| Formula | Symmetry | System | Functional | Remark | Result |
|---|---|---|---|---|---|
| TiPtSe3Te | P3m1 | - | HSE06+D3(BJ) | - | N(E) within ~0.4 eV of EF 0.262 states/eV per atom |
| Au7Cu2 | P-62m | point defect B_i×, 27 atoms per supercell | r2SCAN | - | largest displacement of a host atom 0.172 Å |
| ZnSn2 | Fm-3m | point defect Hg_Zn, substitution level 1/8 | PBEsol | doubtful | N(E) within ~0.4 eV of EF 0.343 states/eV per atom |
| Ca2PdAu | P4/mmm | point defect Cd_Ca, substitution level 1/16 | optB88-vdW | - | N(E) within ~0.4 eV of EF 0.425 states/eV per atom |
| Bi2Sb4Se4Te5 | Cm | - | r2SCAN | doubtful: it includes the strain energy of another functional's geometry | formation energy -0.23 eV per atom |
| Pb6CdSnS8 | P2/m | point defect Sn_S× (next to 1 Cd and 5 Pb), 32 atoms per supercell | r2SCAN+SOC | - | calculated gap between the highest occupied and lowest unoccupied levels 0.000 eV |
| YPdZnGe2 | I-4m2 | point defect Si_Ge, substitution level 1/10 | r2SCAN+D3(BJ) | - | N(E) within ~0.4 eV of EF 0.202 states/eV per atom |
| Nb2W3Mo2 | R-3m | - | HSE06 | - | N(E) within ~0.4 eV of EF 0.375 states/eV per atom |